Simulation summary

[r²SCAN] InGaZnO4 in the amorphous phase, Zn atom (bonded to 5 O; 3.88 Å from the defect) at interstitial H (charge -1; as H on metal; nearest metals Zn at 1.6 Å, Zn at 1.8 Å, In at 2.7 Å, In at 2.7 Å and Zn at 3.2 Å) (remark: such values missed their lab check; a learned potential made the glass; usually not the lowest form at this charge; includes a lasting rearrangement of the glass): ⁶⁷Zn quadrupolar coupling constant C_Q = 21.5 MHz, asymmetry parameter η of the electric field gradient tensor = 0.79